Simulation summary

V2MoSi [P42/mmc] | MS0 (remark: doubtful: the average over energy may be far from the value at the Fermi level itself, and can even change the other way) | electronic DOS in a window of about ±0.4 eV centered on the Fermi energy: 0.728 states/eV per atom